Simulation summary

We ran r2SCAN meta-GGA on the 99Ru Mössbauer spectrum of Y2MgRu2 (space group C2/c) and found that its Ru Mössbauer isomer shift with respect to ruthenium metal is 0.13 mm/s, its ruthenium nuclear quadrupole coupling e²Qq is 0.19 mm/s, its electric field gradient V_zz at Ru is 2.44 ×10²¹ V/m² and its EFG asymmetry (Ru) is 0.56.

We ran r2SCAN meta-GGA on the 99Ru Mössbauer spectrum of Ca2MgRu2 (space group Immm) and found that its Ru Mössbauer isomer shift with respect to ruthenium metal is 0.15 mm/s, its ruthenium nuclear quadrupole coupling e²Qq is 1.48 mm/s, its electric field gradient V_zz at Ru is 19.0 ×10²¹ V/m² and its EFG asymmetry (Ru) is 0.05.

When the Mössbauer hyperfine parameters of 99Ru in VFeRuIr (space group Pmmm) is calculated with r2SCAN meta-GGA, the Ru Mössbauer isomer shift with respect to ruthenium metal is -0.03 mm/s, the ruthenium nuclear quadrupole coupling e²Qq is 0.47 mm/s, the electric field gradient V_zz at Ru is 6.07 ×10²¹ V/m² and the EFG asymmetry (Ru) is 0.96.

When the Mössbauer hyperfine parameters of 99Ru in TaNbWRu (space group F-43m) is calculated with r2SCAN meta-GGA, the Ru Mössbauer isomer shift with respect to ruthenium metal is 0.02 mm/s and the ruthenium nuclear quadrupole coupling e²Qq is 0.00 mm/s.

When the 99Ru Mössbauer spectrum of Fr3RuH7 (space group Fmm2) is calculated with r2SCAN meta-GGA, the Ru Mössbauer isomer shift with respect to ruthenium metal is -0.12 mm/s, the ruthenium nuclear quadrupole coupling e²Qq is -0.73 mm/s, the electric field gradient V_zz at Ru is -9.47 ×10²¹ V/m² and the EFG asymmetry (Ru) is 0.05.

We ran r2SCAN meta-GGA on the Mössbauer hyperfine parameters of 99Ru in Ru2TaSi (space group I4/mmm) and found that its Ru Mössbauer isomer shift with respect to ruthenium metal is -0.33 mm/s, its ruthenium nuclear quadrupole coupling e²Qq is 0.24 mm/s, its electric field gradient V_zz at Ru is 3.12 ×10²¹ V/m² and its EFG asymmetry (Ru) is 0.00.

We ran r2SCAN meta-GGA on the Mössbauer hyperfine parameters of 99Ru in La2RuPt3Al4 (space group P-4m2) and found that its Ru Mössbauer isomer shift with respect to ruthenium metal is -0.31 mm/s, its ruthenium nuclear quadrupole coupling e²Qq is 0.60 mm/s, its electric field gradient V_zz at Ru is 7.73 ×10²¹ V/m² and its EFG asymmetry (Ru) is 0.00.

We ran r2SCAN meta-GGA on the Mössbauer hyperfine parameters of 99Ru in ScRuCu2 (space group P4/mmm) and found that its Ru Mössbauer isomer shift with respect to ruthenium metal is -0.27 mm/s, its ruthenium nuclear quadrupole coupling e²Qq is -0.34 mm/s, its electric field gradient V_zz at Ru is -4.42 ×10²¹ V/m² and its EFG asymmetry (Ru) is 0.00.

We ran r2SCAN meta-GGA on the Mössbauer hyperfine parameters of 99Ru in RuRh5Pt2 (space group I4/mmm) and found that its Ru Mössbauer isomer shift with respect to ruthenium metal is -0.05 mm/s, its ruthenium nuclear quadrupole coupling e²Qq is -0.10 mm/s, its electric field gradient V_zz at Ru is -1.24 ×10²¹ V/m² and its EFG asymmetry (Ru) is 0.00.

We ran r2SCAN meta-GGA on the Mössbauer hyperfine parameters of 99Ru in Y2RuAl3 (space group R-3m) and found that its Ru Mössbauer isomer shift with respect to ruthenium metal is -0.33 mm/s, its ruthenium nuclear quadrupole coupling e²Qq is 0.24 mm/s, its electric field gradient V_zz at Ru is 3.12 ×10²¹ V/m² and its EFG asymmetry (Ru) is 0.00.

When the Mössbauer hyperfine parameters of 99Ru in HfRuGe (space group P-62m) is calculated with r2SCAN meta-GGA, the Ru Mössbauer isomer shift with respect to ruthenium metal is -0.36 mm/s, the ruthenium nuclear quadrupole coupling e²Qq is 0.18 mm/s, the electric field gradient V_zz at Ru is 2.28 ×10²¹ V/m² and the EFG asymmetry (Ru) is 0.18.

We ran r2SCAN meta-GGA on the Mössbauer hyperfine parameters of 99Ru in V2RuN (space group R3m) and found that its Ru Mössbauer isomer shift with respect to ruthenium metal is 0.01 mm/s, its ruthenium nuclear quadrupole coupling e²Qq is -0.42 mm/s, its electric field gradient V_zz at Ru is -5.40 ×10²¹ V/m² and its EFG asymmetry (Ru) is 0.00.